- S2Ta, As_{S} defect in a sheet, 4.17% As: r²SCAN (remark: doubtful: the cells may differ in a second way, such as a distortion that only some of them made, so their differences needn't come from the stated change) DOS near EF (about ±0.4 eV) 0.555 states/eV per atom
- Cu2GaPdSc4 (No. 166): r²SCAN DOS near EF (about ±0.4 eV) 0.651 states/eV per atom
- Na2NiO4Pd (No. 10): PBEsol+SOC DOS near EF (about ±0.4 eV) 0.342 states/eV per atom, largest on-site spin moment 1.439 Bohr magnetons, maximum magnitude of the site-projected orbital moment 0.115 Bohr magnetons
- ScNiZnAl (Imm2): vdW-DF2 DOS near EF (about ±0.4 eV) 0.516 states/eV per atom